Calculated properties

Formula, Space group, Case, Functional, Remark, Result
CaRhNiSi2, I-4m2, -, vdW-DF3-opt2, -, electronic density of states near the Fermi level (within about 0.2 eV) 0.574 states/eV per atom
MoSi2-type Au2Al, -, biaxially strained by +3% in the (110) plane, r²SCAN, -, electronic density of states near the Fermi level (within about 0.2 eV) 0.212 states/eV per atom; ⟨v_F⟩ 12.57 10⁵ m/s; average in-plane stress (tensile positive) 3.493 GPa
Nb4C2PS, P-6m2, -, SOGGA11, -, electronic density of states near the Fermi level (within about 0.2 eV) 0.422 states/eV per atom
Nb8Ag, "I4/mmm, #139", biaxially strained by +1% in the (001) plane, HSE06, -, electronic density of states near the Fermi level (within about 0.2 eV) 0.769 states/eV per atom; strain energy E_s 2.532 meV atom⁻¹; average in-plane stress (tensile positive) 2.147 GPa
NbTa2C2, R-3m, -, OFR2, -, electronic density of states near the Fermi level (within about 0.2 eV) 0.319 states/eV per atom
TaVPt6, "Cmmm, #65", -, r²SCAN, -, electronic density of states near the Fermi level (within about 0.2 eV) 0.559 states/eV per atom; spin polarization around the Fermi energy 28.73 %; largest single-site spin moment (m_max) 1.519 μ_B
ScW2B6, "P6/mmm, #191", -, LAK, doubtful, electronic density of states near the Fermi level (within about 0.2 eV) 0.362 states/eV per atom
Sc2Se, "P-3m1, #164", -, LDA, -, electronic density of states near the Fermi level (within about 0.2 eV) 1.260 states/eV per atom; ⟨v_F⟩ 1.819 10⁵ m/s